Simulation summary

Crystal	Space group	Theory	Density of states at the Fermi energy [per eV per atom]
Bi3BaSb	P-1	r²SCAN+rVV10	0.37